- W2SeTe3 (space group Pmc21), sheet, 3 layers: HSE (remark: doubtful) ionization potential 4.41 eV
- MgPb2SnSe4 (space group C2/m), (010) surface, 10.4 Å film: TM ionization potential 4.40 eV
- (100)-oriented orthorhombic NiBaO2 surface (space group Cmcm, no. 63), 11.3 Å thick film: r2SCAN+rVV10 ionization potential 2.89 eV
- sodium nickel oxide (NaNiO<sub>2</sub>) (space group Pmmn, No. 59), (100)-oriented surface, 11.2 Å thin film: HSE ionization potential 4.54 eV